Simulation summary

Lu2O3 (lutetium sesquioxide) in R-3c, (0001) facet, 7.4 Å film by HSE06 -> calculated smallest direct gap 3.693 eV; vs measured: bulk Lu2O3 (cubic, Ia-3): band gap = 5.8 eV
Al2Ge2O7 in P21/c, (010) surface, 14.4 Å film by HSE06 -> calculated smallest direct gap 4.999 eV
Nb3SBr7 in P3m1, freestanding sheet, 2 layers by HSE12s -> calculated smallest direct gap 0.715 eV
ZrSnTe4 in Cmc2_1 by HSE06+D3(BJ) -> calculated smallest direct gap 0.724 eV
GaAl4As2Sb3 in I-4m2 by r²SCAN -> calculated smallest direct gap 1.228 eV
MgCuInTe3 in Cm, (010) facet, 6.6 Å film by HSE03 -> calculated smallest direct gap 1.514 eV
ThNAt in P4/nmm, freestanding sheet, 2 layers by HSE06+D3(BJ) -> calculated smallest direct gap 3.634 eV, hole effective mass mh* harmonically averaged over directions 0.352 m0
MgSnF6 (magnesium hexafluorostannate) in R-3, (11-20) facet, 10.6 Å film by r²SCAN -> calculated smallest direct gap 5.729 eV